RuHfI2Br4 (C2/m, monoclinic) / PET-MAD-S 1.6+D3(BJ) (machine-learned potential) (remark: doubtful: the cell and its end members may not have kept one structure) / HfRuI6–HfRuBr6 mixing energy (P-31m endmembers as reference) 0.597 meV/atom